With HSE06, we obtain for Gd4Pd3PtBi4 in P-43m a density of electronic states g(E) within roughly 0.4 eV on either side of the Fermi level of 0.038 states/eV per atom, a near-E$_{F}$ spin polarization of 14.50 % and a largest local spin magnetic moment μ$_{spin}$ of 7.080 Bohr magnetons.
Calculations on Pb$_{2}$Fe in Fmmm with PBEsol yield a density of electronic states g(E) within roughly 0.4 eV on either side of the Fermi level of 0.791 states/eV per atom and a largest local spin magnetic moment μ$_{spin}$ of 2.385 Bohr magnetons.
Calculations on HgAg$_{2}$SiSe$_{3}$Te in Cm with N12 yield a density of electronic states g(E) within roughly 0.4 eV on either side of the Fermi level of 0.135 states/eV per atom.
Calculations on Al$_{2}$CoMn$_{2}$Fe in I4/mmm with HSE06 yield a density of electronic states g(E) within roughly 0.4 eV on either side of the Fermi level of 0.337 states/eV per atom, a near-E$_{F}$ spin polarization of -32.25 %, a largest local spin magnetic moment μ$_{spin}$ of 3.962 Bohr magnetons and an enthalpy of mixing ΔH$_{mix}$ from the P4/mmm end members FeCo$_{3}$Al$_{2}$ and FeMn$_{3}$Al$_{2}$ of 75.13 meV per atom.
Calculations on NbMg$_{5}$O$_{6}$ in C2/m with r²SCAN+rVV10 (remark: doubtful: a missing or small moment may come from starting with too little spin, or none) yield a density of electronic states g(E) within roughly 0.4 eV on either side of the Fermi level of 0.566 states/eV per atom.
With WC, we obtain for ZnMgTe$_{2}$ in P$\bar{3}$1m a density of electronic states g(E) within roughly 0.4 eV on either side of the Fermi level of 0.277 states/eV per atom.
Calculations on In$_{4}$GaAs$_{4}$N in Imm2 with r²SCAN+SOC yield a density of electronic states g(E) within roughly 0.4 eV on either side of the Fermi level of 0.057 states/eV per atom.
Calculations on YAg4Zn2 in I4/mmm with GAM yield a density of electronic states g(E) within roughly 0.4 eV on either side of the Fermi level of 0.474 states/eV per atom.